C7H13N13O5 [P-1, No. 2] was studied in r2SCAN+rVV10, where its formation energy equals -0.17 eV per atom. Within r2SCAN meta-GGA, Y6PaO12 [R-3] is found to have a formation energy of -3.77 eV per atom. Ni3SnSe2S2 [C2, No. 5] was studied in r2SCAN meta-GGA, where its formation energy equals -0.34 eV per atom. Cs2SiSe4 [C2/m] was studied in r2SCAN+rVV10, where its formation energy equals -1.05 eV per atom. Ba2Ca3Bi4 [P21/c, No. 14] was studied in r2SCAN+rVV10, where its formation energy equals -1.12 eV per atom. Within r2SCAN+U, cesium hexachlorouranate(IV) [P-3m1, No. 164] is found to have a formation energy of -2.29 eV per atom. Experimentally, Cs2UCl6 (P-3m1) has a formation enthalpy of -476.7 kcal/mol, or -2.297 eV/atom (298 K, solution calorimetry). Within r2SCAN meta-GGA, LiZnP3O9 [P212121, No. 19] is found to have a formation energy of -2.31 eV per atom. Mg2PtSn [Cmc21] was studied in r2SCAN meta-GGA, where its formation energy equals -0.62 eV per atom. KNa2GdI6 [C2, No. 5] was studied in r2SCAN+rVV10, where its formation energy equals -1.55 eV per atom. RbZn4SbO7 [P63mc, No. 186] was studied in r2SCAN meta-GGA, where its formation energy equals -1.70 eV per atom. Within r2SCAN meta-GGA, TiSnF6 [C2/m, No. 12] is found to have a formation energy of -3.17 eV per atom. KMgAlBr6 [P-31c] was studied in r2SCAN+rVV10, where its formation energy equals -1.55 eV per atom. Within r2SCAN+rVV10, Ca3PBr3 [P21/m, No. 11] is found to have a formation energy of -2.04 eV per atom. gibbsite aluminium hydroxide [P21/c, No. 14] was studied in r2SCAN+rVV10, where its formation energy equals -1.91 eV per atom. Measurements on it find a formation enthalpy of -612.8 kcal/mol for Al2O3(H2O)3 (α-Al2O3·3H2O, 298 K). Within r2SCAN meta-GGA, In5GaS6 [P21/m, No. 11] is found to have a formation energy of -0.64 eV per atom. Rb2Fe2Cl7 [C2/m, No. 12] was studied in r2SCAN+U+rVV10, where its formation energy equals -1.48 eV per atom. Within r2SCAN+rVV10, TlEu2Se3 [Immm, No. 71] is found to have a formation energy of -1.74 eV per atom. Rb3Na3CrBr8 [C2/m, No. 12] was studied in r2SCAN+U+rVV10, where its formation energy equals -1.67 eV per atom. Hf2FeRu [P4/mmm] was studied in r2SCAN meta-GGA, where its formation energy equals -0.49 eV per atom. Within r2SCAN meta-GGA, NiTa8C4S8 [R-3m] is found to have a formation energy of -1.01 eV per atom. Within r2SCAN meta-GGA, TaNb3Ir4 [Pmma, No. 51] is found to have a formation energy of -0.58 eV per atom. Li2HfTiPd2In2 [P-4m2] was studied in r2SCAN meta-GGA, where its formation energy equals -0.54 eV per atom. IrPdPt2 [P4/mmm, No. 123] was studied in r2SCAN meta-GGA, where its formation energy equals 0.03 eV per atom. Sr4WN4Cl2 [P21/m, No. 11] was studied in r2SCAN meta-GGA, where its formation energy equals -1.64 eV per atom.